Calculated properties

The reaction [C4H7O]* + Ru(chd)(CO)3 → [C4H7O]Ru(chd)(CO)2* + CO (Ru(chd)(CO)3 = tricarbonyl(1,3-cyclohexadiene)ruthenium) at a full inhibitor layer of butanal (bound by butanal → C4H7O* + ½ H2; 3.8 per nm²), less one molecule per cell, on bare Ru(0001) (1.57 nm² cell, gas at 10 Pa) was studied in transition-state theory on rev-vdW-DF2//r2SCAN+rVV10 (remark: not checked against measurements; from a constrained structure, not a true saddle; the top may be a constrained point on the way into the layer; with estimated vibrations), where its log10 of the rate constant of the reaction from the adsorbed state in s⁻¹ (250 °C) equals 5.8.
Within transition-state theory on rev-vdW-DF2//r2SCAN+rVV10, the reaction O-H* + Hf(MeCp)2Me(OMe) → O-Hf(MeCp)2Me* + MeOH (Hf(MeCp)2Me(OMe) = methoxo(methyl)bis(methylcyclopentadienyl)hafnium) at a full inhibitor layer of acetylacetone (enol) (bound by Hacac + OH* → C5H7O2* + H2O; 3.3 per nm²) on amorphous HfO<sub>2</sub> with 6.7 OH/nm² (1.19 nm² periodic slab, gas held at 10 Pa) (remark: not checked against measurements; a higher saddle may lie on the way; a lower path may exist; a spectator ligand has slipped on or left its metal; a surface atom is drawn up, over an unknown barrier; an unconfirmed saddle; one patch of a glass that a learned potential made; with estimated vibrations) is found to have a log10 of the rate constant of the reaction from the adsorbed state in s⁻¹ (250 °C) of -20.3.
The reaction [C4H9S]* + SiH2I2 → I* + [C4H9S]SiH2I* at a full inhibitor layer of butanethiol (bound by BuSH → C4H9S* + ½ H2; 5.6 per nm²), less one molecule per cell, on bare TiN(100) (1.78 nm² cell, gas at 10 Pa) was studied in transition-state theory on optB88-vdW//r2SCAN+rVV10 (remark: not checked against measurements; other bonds change too; the reference layer relaxed to a lower form; with estimated vibrations), where its log10 of the rate constant of the reaction from the adsorbed state in s⁻¹ (400 °C) equals 3.1.
Within transition-state theory on optB88-vdW//r2SCAN+rVV10, the reaction [C2F3O2]* + Hf(NMe2)4 → NMe2* + [C2F3O2]Hf(NMe2)3 (Hf(NMe2)4 = tetrakis(dimethylamido)hafnium) at a full inhibitor layer of CF3COOH (bound by CF3COOH + NH2* → C2O2F3* + NH3; 3.4 per nm²) on amorphous Si<sub>3</sub>N<sub>4</sub> with 4.3 NH<sub>2</sub> and 4.3 NH per 100 Å² of surface (1.16 nm² periodic slab, gas held at 10 Pa) (remark: not checked against measurements; an unconfirmed saddle; its edge-sharing tetrahedra may be unusually reactive; one patch of a glass that a learned potential made; the slab has a lower form; with estimated vibrations) is found to have a log10 of the rate constant of the reaction from the adsorbed state in s⁻¹ (250 °C) of -16.9.